DFT results

compound; system; method; remark; shortest intermolecular-type (nonbonded) H···H distance, adsorbed species to surface [Å]; maximum adsorption-induced Ni–C bond length change [Å]
NiCp2 adsorbed on α-cristobalite SiO2(101) with 2.4 OSiMe3 and 2.4 OH per nm²; coverage 0.61 per nm², intact; r²SCAN+rVV10; "one of several forms of this termination; at best metastable, as a reacted form is lower in r2SCAN+rVV10"; 2.24; 0.014